Simulation summary

With GGA-PBEsol, we obtain for Fe<sub>4</sub>CoPd<sub>2</sub>Ni (I4/mmm) ((001) plane strained biaxially by -1.2%) a strain normal to the (001) plane of 1.393 %.